First-principles data

Formula & Space group & System & Method & Remark & Trap level E_t − E_v (-1/0) [eV] & Trap depth E_c − E_t (-1/0) [eV] \\
\hline
K₃Cd₂SbO₆ & No. 12 & K antisite on the Cd site & r2SCAN with HSE06 band edges & further charges may be stable & 0.91 & 2.42 \\